Simulation summary

We ran BEEF-vdW on NaBaSb (P-62m) and found that its formation energy per atom is -0.89 eV atom⁻¹.
We ran r2SCAN on EuHCl (No. 129) and found that its formation energy per atom is -1.78 eV atom⁻¹.
We ran r2SCAN on Bi2RbF7 (No. 12) and found that its formation energy per atom is -2.68 eV atom⁻¹.
When Mo3Ni2K8O16 (No. 5) is calculated with r2SCAN, the formation energy per atom is -1.98 eV atom⁻¹.